DFT results

ZrTiSi2 (space group Pmc2_1, no. 26) / PBEsol / density of electronic states g(E) within roughly 0.4 eV on either side of the Fermi level: 0.378 states/eV per atom
cubic LaH2, neutral lanthanum vacancy defect, 48-atom cell / r²SCAN+D3(BJ) / density of electronic states g(E) within roughly 0.4 eV on either side of the Fermi level: 0.285 states/eV per atom
RbCu4S3 (space group P4/mmm, no. 123), selenium substitutional on sulfur (8-fold site), 1 in 12 / r²SCAN (remark: doubtful) / density of electronic states g(E) within roughly 0.4 eV on either side of the Fermi level: 0.404 states/eV per atom
NbWSe3Te (space group P3m1, no. 156) / PBE+D3(BJ) (remark: doubtful) / density of electronic states g(E) within roughly 0.4 eV on either side of the Fermi level: 0.482 states/eV per atom
CdGeBi2 (space group P-4m2, no. 115) / BLYP / density of electronic states g(E) within roughly 0.4 eV on either side of the Fermi level: 0.577 states/eV per atom
WMo3N4 (space group Fmm2) / AM05 / density of electronic states g(E) within roughly 0.4 eV on either side of the Fermi level: 0.527 states/eV per atom
MoRh (space group R-3m, no. 166), neutral rhodium vacancy defect, under -1% of biaxial strain in the (0001) plane ({111} on the underlying cubic axes), 32-atom cell / r²SCAN / density of electronic states g(E) within roughly 0.4 eV on either side of the Fermi level: 0.952 states/eV per atom
Pt2SSe3 (space group Pm, no. 6) / PBEsol / density of electronic states g(E) within roughly 0.4 eV on either side of the Fermi level: 0.241 states/eV per atom
Li (space group Im-3m), neutral Li interstitial, 32-atom cell / r²SCAN / density of electronic states g(E) within roughly 0.4 eV on either side of the Fermi level: 0.433 states/eV per atom
Ti2InN MAX phase, zinc substitutional on indium, 25% Zn / LDA / density of electronic states g(E) within roughly 0.4 eV on either side of the Fermi level: 0.494 states/eV per atom
NbSbI (space group P-6m2, no. 187) / rev-vdW-DF2 / density of electronic states g(E) within roughly 0.4 eV on either side of the Fermi level: 0.672 states/eV per atom
TaNb3 (space group Fm-3m, no. 225) / WC / density of electronic states g(E) within roughly 0.4 eV on either side of the Fermi level: 1.385 states/eV per atom
ZrV2 (space group I4_1/amd, no. 141), tantalum substitutional on zirconium, under +2.4% of biaxial strain in the (001) plane, 12.5% Ta / WC / density of electronic states g(E) within roughly 0.4 eV on either side of the Fermi level: 1.719 states/eV per atom
Ti4Ni4PtGeSi2 (space group Pm) / r²SCAN (remark: doubtful: the average over energy may be far from the value at the Fermi level itself, and can even change the other way) / density of electronic states g(E) within roughly 0.4 eV on either side of the Fermi level: 0.642 states/eV per atom
Ta2Nb3TiC6 (space group Pm, no. 6), chlorine substitutional on carbon (next to 1 Nb, 4 Ta and 1 Ti), 8.33% Cl / r²SCAN+rVV10 / density of electronic states g(E) within roughly 0.4 eV on either side of the Fermi level: 0.303 states/eV per atom
Nb5CN4 (space group I4/m, no. 87), neutral niobium vacancy defect (next to 1 C and 5 N), 30-atom cell / PBEsol / density of electronic states g(E) within roughly 0.4 eV on either side of the Fermi level: 0.345 states/eV per atom
TaCrN2 (space group P-6m2) / MS2 / density of electronic states g(E) within roughly 0.4 eV on either side of the Fermi level: 0.459 states/eV per atom / spin polarization near EF: 76.80 % / largest on-site spin moment: 0.984 Bohr magnetons
In2MnFeO6 (space group P-6m2, no. 187), neutral oxygen vacancy defect (next to 3 Fe), 30-atom cell / LDA / density of electronic states g(E) within roughly 0.4 eV on either side of the Fermi level: 0.353 states/eV per atom / spin polarization near EF: -43.40 % / cell spin magnetic moment: 19.5 Bohr magnetons / largest on-site spin moment: 3.351 Bohr magnetons
HfTeSe (space group P3m1, no. 156) / LAK / density of electronic states g(E) within roughly 0.4 eV on either side of the Fermi level: 0.143 states/eV per atom
ZrTiSe3Te (space group Pm, no. 6), hafnium substitutional on titanium, 1 in 4 / rev-vdW-DF2 / density of electronic states g(E) within roughly 0.4 eV on either side of the Fermi level: 0.346 states/eV per atom
TaNb14C6N9 (space group Cm) / PBE / density of electronic states g(E) within roughly 0.4 eV on either side of the Fermi level: 0.451 states/eV per atom
BiRuO3 (space group R3c, no. 161), palladium substitutional on ruthenium, 25% Pd / r²SCAN / density of electronic states g(E) within roughly 0.4 eV on either side of the Fermi level: 0.500 states/eV per atom
Mg14AgSb (space group P-6m2) / LDA (remark: doubtful: the cell isn't fully relaxed) / density of electronic states g(E) within roughly 0.4 eV on either side of the Fermi level: 0.375 states/eV per atom
Ti6CN5 (space group P-1, no. 2), neutral interstitial carbon, 24-atom cell / r²SCAN / density of electronic states g(E) within roughly 0.4 eV on either side of the Fermi level: 0.382 states/eV per atom